When a nanosheet of AlBN2 is calculated with LDA (remark: doubtful: the cell and its end members may not have kept one structure), the E_mix (reference: BN and AlN sheets of the same type) is 277.6 meV/atom.